{"formula": "As in place of one Cu atom in the top plane of the Cu(100) surface", "xc": "r²SCAN+rVV10 on rescaled rev-vdW-DF2 geometries", "remark": "the same calculation in rev-vdW-DF2 missed its lab check on pure metals", "ΔE_sub (As from AsH3(g) − 3/2 H2(g), Cu to Cu(s)) [eV]": -1.62, "ΔE_seg (this site minus the equivalent site at 5.4 Å depth) [eV]": -1.19}
{"formula": "Si-terminated IrSi(011) surface with one Si atom at 2.7 Å depth replaced by I", "case": "axes chosen so that b < a < c", "xc": "r²SCAN+rVV10 on rescaled rev-vdW-DF2 geometries", "remark": "the same calculation in rev-vdW-DF2 missed its lab check on pure metals; a whole plane shifted sideways, so it may depend on the slab's size", "energy to replace one silicon atom with iodine, referred to gaseous HI less half a molecule of H2 and to solid silicon [eV]": 4.26}
{"formula": "substitutional Ni at a site 0.7 Å below the Ru(10-10) surface", "xc": "r²SCAN+rVV10 on rescaled rev-vdW-DF2 geometries", "remark": "the same calculation in rev-vdW-DF2 missed its lab check on pure metals", "substitutional incorporation energy of Ni from its ferromagnetic elemental solid, with the displaced Ru placed in solid Ru [eV]": 0.12, "ΔE_seg (this site minus the equivalent site at 4.6 Å depth) [eV]": -0.27}
{"formula": "single Sb-for-Al substitution 2.1 Å under the mixed Al–Co termination of CoAl(110)", "xc": "rev-vdW-DF2", "remark": "this method missed its lab check on pure metals", "ΔE_sub (Sb from SbH3(g) − 3/2 H2(g), Al to Al(s)) [eV]": 0.25, "ΔE_seg (this site minus the equivalent site at 4.1 Å depth) [eV]": -0.42}
{"formula": "single Ir-for-Ni substitution 0.5 Å under the mixed Ni–Si termination of NiSi(111)", "case": "axes chosen so that b < a < c", "xc": "RPBE on rescaled rev-vdW-DF2 geometries", "remark": "the same calculation in rev-vdW-DF2 missed its lab check on pure metals", "Ir-for-Ni substitutional energy E_subst (reference states: pure solid Ir, pure ferromagnetic solid Ni) [eV]": -0.29, "ΔE_seg (this site minus the equivalent site at 4.0 Å depth) [eV]": 0.11}
{"formula": "Rh(110) with one top-layer Rh atom replaced by I", "case": "iodine relaxes away from the ideal site", "xc": "RPBE on rescaled rev-vdW-DF2 geometries", "remark": "the same calculation in rev-vdW-DF2 missed its lab check on pure metals; metastable, as the impurity lies lower away from the site", "energy to replace one rhodium atom with iodine, referred to gaseous HI less half a molecule of H2 and to solid rhodium [eV]": -0.97, "ΔE_seg (this site minus the equivalent site at 5.2 Å depth) [eV]": -3.73}
{"formula": "single Cl-for-Si substitution 0.6 Å under the mixed Co–Si termination of CoSi(100)", "case": "chlorine relaxes away from the ideal site", "xc": "r²SCAN+rVV10 on rescaled rev-vdW-DF2 geometries", "remark": "the same calculation in rev-vdW-DF2 missed its lab check on pure metals; the slab may have a lower magnetic state; the clean slab may be magnetic", "energy to replace one silicon atom with chlorine, referred to gaseous HCl less half a molecule of H2 and to solid silicon [eV]": 1.31}
{"formula": "substitutional W at a site 0.7 Å below the Mo(111) surface", "xc": "rev-vdW-DF2", "remark": "this method missed its lab check on pure metals", "E_sub (W replacing Mo, solid W and Mo as references) [eV]": 0.10, "ΔE_seg (this site minus the equivalent site at 5.2 Å depth) [eV]": 0.09}
{"formula": "Si-terminated PtSi(011) with one Si atom in the surface plane replaced by F", "case": "unit cell with b < a < c, F leaves the site during geometry optimization", "xc": "r²SCAN+rVV10 on rescaled rev-vdW-DF2 geometries", "remark": "the same calculation in rev-vdW-DF2 missed its lab check on pure metals; metastable, as the impurity lies over 1 eV lower away from the site", "energy to replace one silicon atom with fluorine, referred to gaseous HF less half a molecule of H2 and to solid silicon [eV]": 0.78, "ΔE_seg (this site minus the equivalent site at 5.1 Å depth) [eV]": -1.47}
{"formula": "sulfur substituted for one ruthenium atom 2.2 Å beneath the CsCl-type RuSi(110) surface terminated by both ruthenium and silicon", "xc": "BEEF-vdW on rescaled rev-vdW-DF2 geometries", "remark": "the same calculation in rev-vdW-DF2 missed its lab check on pure metals; metastable, as the impurity lies over 1 eV lower away from the site", "reaction energy for substituting S for Ru, consuming H2S(g) and releasing H2(g) and Ru(s) [eV]": 4.08, "ΔE_seg (this site minus the equivalent site at 4.2 Å depth) [eV]": -0.31}
{"formula": "single Nb-for-Sc substitution 4.9 Å under the mixed Al–Sc termination of Al3Sc(111)", "xc": "RPBE on rescaled rev-vdW-DF2 geometries", "remark": "the same calculation in rev-vdW-DF2 missed its lab check on pure metals", "E_sub (Nb replacing Sc, solid Nb and Sc as references) [eV]": 0.47}
{"formula": "substitutional Ti at a site 1.5 Å below the W(100) surface", "xc": "r²SCAN+rVV10 on rescaled rev-vdW-DF2 geometries", "remark": "the same calculation in rev-vdW-DF2 missed its lab check on pure metals", "E_sub (Ti replacing W, solid Ti and W as references) [eV]": -0.45, "ΔE_seg (this site minus the equivalent site at 4.6 Å depth) [eV]": 0.00}
{"formula": "oxygen replacing one cobalt atom in the outermost layer of the (110) surface of CoSi2 terminated by cobalt and silicon", "case": "oxygen relaxes away from the ideal site", "xc": "rev-vdW-DF2", "remark": "this method missed its lab check on pure metals", "substitutional defect formation energy E_f (μ_O from gas-phase H2O minus H2, μ_Co from the ferromagnetic elemental solid) [eV]": 0.18, "ΔE_seg (this site minus the equivalent site at 3.8 Å depth) [eV]": -1.61}
{"formula": "Ta in place of one Ti atom in the top plane of the Ti(0001) surface", "xc": "RPBE on rescaled rev-vdW-DF2 geometries", "remark": "the same calculation in rev-vdW-DF2 missed its lab check on pure metals; magnetic, but relaxed without spin", "E_sub (Ta replacing Ti, solid Ta and Ti as references) [eV]": 0.41}
{"formula": "single O-for-Ti substitution 1.1 Å under the mixed Si–Ti termination of Ti5Si3(0001)", "case": "oxygen relaxes away from the ideal site", "xc": "rev-vdW-DF2", "remark": "this method missed its lab check on pure metals; a whole plane shifted sideways, so it may depend on the slab's size; metastable, as the impurity lies over 1 eV lower away from the site", "reaction energy for substituting O for Ti, consuming H2O(g) and releasing H2(g) and Ti(s) [eV]": 1.33, "ΔE_seg (this site minus the equivalent site at 3.8 Å depth) [eV]": -1.14}
{"formula": "Cu in place of one Ir atom in the top plane of the Ir(111) surface", "xc": "BEEF-vdW on rescaled rev-vdW-DF2 geometries", "remark": "the same calculation in rev-vdW-DF2 missed its lab check on pure metals", "E_sub (Cu replacing Ir, solid Cu and Ir as references) [eV]": 0.03, "ΔE_seg (this site minus the equivalent site at 4.4 Å depth) [eV]": -0.60}